Si(100)-(2×1):H with one H per dimer Si atom, one impact of a neutral 50 eV Ar atom, incident at 75° from the normal, on a line that passes 1.98 Å from H 1.4 Å above the top and 1.01 Å from H 1.4 Å above the top, slab at 0 K, at the moment of the greatest force on the projectile
functional: PBEsol on r2SCAN geometries
remark: not checked against measurements; one trajectory, not a mean
potential energy relative to the slab at rest and the projectile at infinity: 2.25 eV